First-principles data

With DFT-LDA, we obtain for the fcc Ni(111) surface (t_film = 10.2 Å) an E_vac − E_F of 5.12 eV. When it is measured, the work function is 5.22 eV (fcc, single crystal, (111) face, thermionic emission).